formula  space group  case  functional  remark  result
Co7Au  Fm-3m  -  r2SCAN meta-GGA  -  calculated density 10.76 g/cc; ⟨dNN⟩ 2.553 Å; unit cell dimension a 7.220 Å; ⟨dNN⟩ (Au site, 12-fold coordination) 2.553 Å
MgPSe3  R-3  -  rev-vdW-DF2  -  calculated min. direct gap 1.975 eV
Ti5CuAl4  P4/mmm  -  EAM (force field)  without LO-TO splitting  highest-frequency Γ mode without LO–TO splitting 288 1/cm
ZrSn2PtSe8  P2/m  under 3 GPa pressure  HSE06+D3  -  average volume per atom 23.3 Å3/atom
Co3Ni  P63/mmc  under 8 GPa pressure  DFT (PBEsol)  -  N(E) within ~0.2 eV of EF 0.661 states/eV per atom; spin polarization near the Fermi level -51.98 %; largest atomic spin magnetic moment 1.593 Bohr magnetons
Ge2AlTaO6  R-3  R-3 order with 100% unlike pairs  rev-vdW-DF2  -  calculated density 5.253 g/cc; ⟨dNN⟩ 1.942 Å; unit cell dimension a 5.005 Å; cell length c 39.27 Å
CdCu2I4  I-42m  -  r2SCAN meta-GGA  -  elastic modulus C13 16.33 GPa; elastic modulus C33 26.80 GPa; elastic modulus C44 12.34 GPa; Poisson's ratio (Voigt–Reuss–Hill average) 0.300; longitudinal sound velocity vl (polycrystalline) 2.536 km/s; S-wave velocity of the polycrystalline material 1.355 km/s
KFeO3  R-3  -  LAK  -  calculated band gap 1.47 eV
SbNO  I212121  -  DFT-LDA  doubtful: it relaxed to a cell whose proportions differ from the given one's by over 8%  average electron effective mass 0.39 m_0
SrCaMgIn7  P-4m2  -  DFT-LDA  -  N(E) within ~0.4 eV of EF 0.334 states/eV per atom
NbAlRu  Pmma  -  DFT (PBEsol)  -  lowest zone-center optical phonon frequency (negative if imaginary) 83.96 1/cm
Ruddlesden–Popper Sr3Ru2O7  I4/mmm  +5.4% shear, axes [110] and [001]  HSE06 hybrid DFT  -  N(E) within ~0.4 eV of EF 0.168 states/eV per atom; spin polarization near the Fermi level -96.77 %; largest atomic spin magnetic moment 1.253 Bohr magnetons; energy difference ΔE with respect to the unstrained lattice 8.286 meV atom⁻¹; shear stress σs 3.768 GPa